Calculated properties

## gaseous HfCp(OH)2, name: (cyclopentadienyl)dihydroxohafnium
G0W0@ωB97X-D3(BJ)//ωB97X-D3(BJ) results
remark: not checked against measurements
BE of occupied level 7 (levels counted from the highest, degeneracies grouped): 13.2 eV
BE of occupied level 8 (levels counted from the highest, degeneracies grouped): 13.4 eV
BE of occupied level 9 (levels counted from the highest, degeneracies grouped): 13.8 eV
BE of occupied level 10 (levels counted from the highest, degeneracies grouped): 16.2 eV
BE of occupied level 11 (levels counted from the highest, degeneracies grouped): 16.6 eV
BE of occupied level 12 (levels counted from the highest, degeneracies grouped): 17.6 eV

## gaseous Re(OMe), name: methoxorhenium
G0W0@ωB97X-D3(BJ)//ωB97X-D3(BJ) results
remark: not checked against measurements
BE of occupied level 7 (levels counted from the highest, degeneracies grouped): 11.6 eV
BE of occupied level 8 (levels counted from the highest, degeneracies grouped): 12.1 eV
BE of occupied level 9 (levels counted from the highest, degeneracies grouped): 15.4 eV
BE of occupied level 10 (levels counted from the highest, degeneracies grouped): 15.7 eV
BE of occupied level 11 (levels counted from the highest, degeneracies grouped): 16.1 eV
BE of occupied level 12 (levels counted from the highest, degeneracies grouped): 22.3 eV